Formula & Space group & System & Functional & Result \\
\hline
YTiSi2O7 & C2 & H substituting for O (site 2 of 4), 14.3% H & evGW0@r2SCAN & computed widest gap in the density of states around E$_{F}$ 4.131 eV; computed ε(lowest unoccupied) − ε(highest occupied) 2.651 eV \\
Ru2Zn11In & P1 & close pair & r2SCAN+D3(BJ)-ATM+SOC & D(E) averaged from about 0.4 eV below to about 0.4 eV above E$_{F}$ 0.353 states/eV per atom \\